DFT results

[HSE06 on r2SCAN geometries] hafnium(IV) oxide (HfO2), primary O recoil, monoclinic baddeleyite structure, axes a < b < c, β = 99°, bonded to 4 Hf, 192-atom cell at 0 K, kicked along [-1 0.34 0.28], 20° from pointing at a bonded neighbour, on a line that passes 0.7 Å from the Hf atom 2.0 Å ahead, one trajectory after a recoil of 29.7 eV (remark: not checked against measurements): stored energy of the relaxed damage = 5.07 eV
[HSE06 on r2SCAN geometries] germanium (Ge) (Fd-3m, no. 227), primary Ge recoil, individual trajectory, 144-atom cell, T = 0 K, struck atom bound to 4 Ge atoms and given 11.9 eV of kinetic energy, directed about 3° from [111] and 3° from the direction of a bonding partner, Ge atom 2.5 Å forward along the recoil axis at a lateral offset of 0.1 Å (remark: not checked against measurements): stored energy of the relaxed damage = 6.19 eV
[RPBE on r2SCAN geometries] Al2O3, recoiling Al atom, corundum structure, bonded to 6 O, 190-atom cell at 0 K, kicked along [0.05 0.95 -1 -0.04], 38° from pointing at a bonded neighbour, on a line that passes 0.8 Å from the O atom 4.3 Å ahead, one trajectory after a recoil of 17.2 eV (remark: not checked against measurements): stored energy of the relaxed damage = 6.06 eV
[PBEsol on r2SCAN geometries] magnesium monoxide (MgO) (Fm-3m, no. 225), primary O recoil, single 35.7 eV recoil along [0.59 -0.85 -1] in a 184-atom cell at 0 K, 6-fold Mg coordination, launched 46° from the vector to a bonded neighbour, initial line of flight passing 0.8 Å from the Mg atom 3.5 Å ahead (remark: not checked against measurements): stored energy of the relaxed damage = 9.31 eV
[r²SCAN] ordered Si0.5Ge0.5 (F-43m, no. 216), primary Ge recoil, single 20.6 eV recoil along [1 0.08 0.09] in a 144-atom cell at 0 K, 4-fold Si coordination, launched 55° from the vector to a bonded neighbour, initial line of flight passing 1.4 Å from the Si atom 4.4 Å ahead (remark: not checked against measurements): stored energy of the relaxed damage = 6.86 eV
[HSE06 on r2SCAN geometries] silicon(IV) oxide (SiO2), primary O recoil, α-quartz phase, one run, 17.2 eV primary knock-on atom with 2 bonds to Si, 180 atoms, T = 0 K, initial velocity along [1 -0.75 -0.25 0.2] at 66° to one of its bond vectors, aimed 1.4 Å off the O atom 3.0 Å ahead (remark: not checked against measurements): stored energy of the relaxed damage = 7.92 eV
[RPBE on r2SCAN geometries] trisilicon tetranitride (Si3N4), primary N recoil, β-Si3N4 structure type, one 17.2 eV recoil event along [0.03 -0.27 0.24 1] from a site on a threefold rotation axis with 3-fold silicon coordination, directed 41° away from a bonded neighbour, nitrogen atom 2.7 Å ahead lying 0.9 Å off the initial line of flight, 182-atom supercell at 0 K (remark: not checked against measurements): stored energy of the relaxed damage = 7.90 eV
[r2SCAN molecular dynamics] AlN (P63mc), recoiling Al atom, wurtzite structure, bonded to 4 N, 192-atom cell at 0 K, kicked along [0.91 -0.22 -0.69 -1], 48° from pointing at a bonded neighbour, on a line that passes 0.9 Å from the N atom 4.3 Å ahead (remark: not checked against measurements): stored defect energy after relaxation (42.8 eV PKA) = 11.44 eV
[r²SCAN] carborundum (SiC) (F-43m, no. 216), primary C recoil, 22.6 eV PKA bonded to 4 Si, 184-atom supercell, 0 K, recoil along [1 0.08 0.09], 55° from the direction to a bonded neighbor, impact parameter 0.5 Å relative to the C atom 4.3 Å ahead, single trajectory (remark: not checked against measurements): stored energy of the relaxed damage = 11.70 eV
[PBEsol on r2SCAN geometries] carbon (C) (Fd-3m, no. 227), primary C recoil, single 39.1 eV recoil along [-1 -0.52 -0.09] in a 184-atom cell at 0 K, 4-fold C coordination, launched 43° from the vector to a bonded neighbour, initial line of flight passing 0.8 Å from the C atom 2.4 Å ahead (remark: not checked against measurements): stored energy of the relaxed damage = 11.19 eV